DFT results

r²SCAN run on Fe2CoNi3 [Cmmm], neutral C interstitial defect (C_i), 36-atom supercell, referenced to the pure elements finished: ΔEf = 1.42 eV
r²SCAN run on K2ThF6 [P-62m], neutral vacancy on the F sublattice (VF) (10-fold site), 27-atom supercell, referenced to the pure elements finished: ΔEf = 6.66 eV
GGA-PBEsol run on ordered In0.625Ga0.375As0.375Sb0.625 [Cm], neutral vacancy on the As sublattice (VAs) (site 3 of 3), 32-atom supercell, referenced to the pure elements (remark: doubtful) finished: ΔEf = 1.96 eV
r2SCAN+D3(BJ)-ATM+SOC run on Ti3TaGe2Si6 [C222], neutral Ta antisite on the Ti site (TaTi) (next to 4 Ge and 6 Si), 48-atom supercell, referenced to the pure elements finished: ΔEf = 0.38 eV
r2SCAN+rVV10 run on LaScTl2Se4 [P2/m], neutral La antisite on the Tl site (LaTl) (site 1 of 2), 32-atom supercell, referenced to the pure elements finished: ΔEf = -1.26 eV
GGA-PBEsol run on UCo2Si2 [Fmmm], neutral vacancy on the Co sublattice (VCo), 30-atom supercell, referenced to the pure elements finished: ΔEf = 1.36 eV
SevenNet-l3i5 (machine-learned potential) run on HZn2BO4 [P21], neutral vacancy on the B sublattice (VB), 32-atom supercell, referenced to the pure elements finished: ΔEf = 9.69 eV
PET-OMat-S (machine-learned potential) run on In2AlAsSb2 [Pm], neutral vacancy on the In sublattice (VIn) (site 1 of 4), 24-atom supercell, referenced to the pure elements finished: ΔEf = 2.01 eV